First-principles data

| Formula | Space group | System | Method | Remark | Result |
|---|---|---|---|---|---|
| cubic ZnTe (zinc telluride) | F-43m | substitutional silicon on the tellurium site | G0W0@r2SCAN + r2SCAN+rVV10 relaxation energies | spin-orbit coupling matters here, and is left out; not converged with the cell's size; not checked against measurements | transition level above valence band (-1/-2) 1.24 eV |
| excess Sn atom in non-crystalline Si3N4 | - | q = 0, cell-to-cell mean | PBEsol on r2SCAN geometries | not checked against measurements; a learned potential made the glass; the guest binds to a flaw of the glass in some cells; may be too low, as a lower state was found; an electronic state is unsure; a lower path may be missing | barrier to migrate 10 Å from its lowest site 5.63 eV |
| monoclinic hafnium oxide | P21/c | pair made of an oxygen self-interstitial and substitutional tin on the hafnium site, charge state 0, 3-fold coordinated O site, C1 symmetry | r2SCAN | - | bond length O-O (at the defect) 1.483 Å; net spin moment 0 μB |
| the gas-phase ion-pair formation e⁻ + HNiPr2 → (CH3)2CHNHCH(CH2)CH3⁺ (rearranged) + H⁻ + e⁻ | - | parent molecule: diisopropylamine | r2SCAN-D4//ωB97X-D3(BJ) | not checked against measurements | thermochemical threshold energy at 0 K 7.79 eV |
| niobium at the coincidence boundary joining the (110) planes of molybdenum and body-centred cubic tantalum | - | Γ = 1/0.63 atoms/nm², 9:8 interface supercell, twisted by 19.5°, Ta lattice strained 1.1% and 1.1% | r2SCAN | not checked against measurements; an idealized interface, with no sites tried inside the Ta; an atom of the conductor has entered the other material | segregation energy from a substitutional site in bulk Mo (negative if bound) (most stable site) 0.07 eV |
| transition state of the gas-phase ligand exchange Mo(CH2CHCH2)Cp(CO)2 + Si2H6 → MoHCp(CO)2 + CH2CHCH2SiH2SiH3 | - | along the singlet reaction coordinate | ωB97X-D3(BJ) | - | Mo-C distance (breaking bond) 2.41 Å; Mo-C Mayer bond order (breaking bond) 0.81; Si-H distance (breaking bond) 1.72 Å; Si-H Mayer bond order (breaking bond) 0.36; Mo-H distance (forming bond) 1.79 Å; Mo-H Mayer bond order (forming bond) 0.48 |
| interstitial H in amorphous Ga-Zn-O with an Ga/Zn atomic ratio of 2/1 | - | number of atoms: 168, sample index: 4 | HISS | a learned potential made the glass; the activation energy is too high, to judge by measurements | long-range migration barrier from the deepest site (charge +1) 1.73 eV |
| Cu at the Σ7 (321)[-111] symmetric tilt grain boundary in bcc Mo | - | 1.08 solute atoms per nm² | RPBE | the same calculation in r2SCAN missed its lab check | segregation energy from its most stable site in bulk Mo (negative if bound) (most stable site) -0.86 eV |
| MgAl2O4 spinel | Fd-3m | La on Al's site | r2SCAN | this charge state isn't settled | distance from the La atom to its nearest neighbour, O (charge -1) 2.31 Å; displacement of the La atom from the lattice site (charge -1) 0.01 Å |
| cubic rocksalt (B1) Al0.67Sc0.33N with 2.08% yttrium substitution on the cation sublattice | - | relaxed lattice parameters and positions (zero stress), one Al31Sc16YN48 SQS, no configurational averaging | HSE06 on r2SCAN+rVV10 geometries | the same calculation in r2SCAN+rVV10 missed its lab check | energy relative to the wurtzite phase 120.3 meV per formula unit |
| CuAu-I GaAlAs2 | - | substitutional manganese on the gallium site, atomically ordered alloy, growth limit most favourable to defect formation, manganese and gallium chemical potentials of -0.51 and -0.39 eV, respectively, measured from the elements | r2SCAN with HSE06 band edges | not checked against measurements | formation energy with Fermi level at valence band top (charge 0) 1.21 eV; formation energy with Fermi level at valence band top (charge -1) 1.49 eV; formation energy with Fermi level in mid gap 0.56 eV |
| amorphous multicomponent oxide with In, Ga and Zn cations in a mole ratio of 2:1:2 | - | In atom (neighbours O at 2.06, 2.11, 2.12, 2.14 and 2.18 Å; nearest metal Zn at 3.00 Å; 4.64 Å from the defect) at an O vacancy (charge +1; the missing O was bonded to 3 In and 1 Zn; nearest metals In at 2.0 Å, Zn at 2.1 Å, In at 2.2 Å, In at 2.6 Å and Zn at 3.6 Å) | r2SCAN | a learned potential made the glass; this form is never the stable one in HSE06 | net s spin on the atom (in its PAW sphere) 0.003 electrons; net p spin on the atom (in its PAW sphere) 0.003 electrons; net d spin on the atom (in its PAW sphere) 0.001 electrons |
| bare Ru(0001) | - | C atom (in C6H7; bonded to 3 H and C) of reacted Pt(MeCp)Me3 (split into C2H6Pt (on Ru), C6H7 (on Ru) and CH3 (on Ru)), coverage 0.99 per nm² | r2SCAN ΔSCF on r2SCAN+rVV10 geometries | not checked against measurements; other products may be lower | core-level C 1s binding-energy shift (relative to C bonded to 3 H and C in gaseous Pt(MeCp)Me3, after adding the adsorbate-free surface's work function) -1.30 eV; initial-state part of the C 1s shift (relative to C bonded to 3 H and C in gaseous Pt(MeCp)Me3, after adding the adsorbate-free surface's work function) 1.02 eV; final-state (screening) part of the C 1s shift (relative to C bonded to 3 H and C in gaseous Pt(MeCp)Me3, after adding the adsorbate-free surface's work function) -2.32 eV |
| YRu2P2 | I4/mmm | r2SCAN structure | LAK | - | product ρλ of resistivity and mean free path (constant mean free path, along a) 20.1 ×10⁻¹⁶ Ω m²; product ρλ of resistivity and mean free path (constant mean free path, along c) 11.5 ×10⁻¹⁶ Ω m²; product ρλ of resistivity and mean free path (constant mean free path, from the conductivity's mean over directions) 16.1 ×10⁻¹⁶ Ω m² |
| beta-silicon nitride | P63/m | pair made of antisite silicon on the nitrogen sublattice and substitutional oxygen on the nitrogen site, ground-state configuration in each charge state | DD-r2SCAN | the supercell may bias an open shell's anisotropy; not checked against measurements | slope of the formation energy with tensile biaxial strain in the (001) plane (charge -1, Fermi level at the valence band top) -180 meV/%; slope of the formation energy with tensile strain under uniaxial stress along [100] (charge -1, Fermi level at the valence band top, minimum over orientations) -124 meV/%; slope of the formation energy with tensile strain under uniaxial stress along [100] (charge -1, Fermi level at the valence band top, maximum over orientations) 36 meV/% |
| non-crystalline In2O3 | - | In atom (bonded to 5 O; 3.10 Å from the defect) at interstitial H (charge -1; as a hydroxyl; nearest metals In at 2.6 Å, In at 2.7 Å, In at 2.8 Å, In at 2.8 Å and In at 3.1 Å) | HSE06 on r2SCAN geometries | such values missed their lab check, which had only other elements; a learned potential made the glass; it may ionize in a larger cell; metals trap two of the electrons, and in HSE06 such forms are almost never as stable as charge +1; includes a lasting rearrangement of the glass | quadrupole coupling C_Q of ¹¹⁵In -86 MHz |